Q: What does r2SCAN give for a neutral In-on-P antisite defect (In$_\text{P}$) (site 1 of 7) in ordered In$_{0.875}$Ga$_{0.125}$P$_{0.875}$Sb$_{0.125}$ (space group Cm) (32-atom cell, from the pure elements) (remark: doubtful)?
A: The formation energy is 2.31 eV.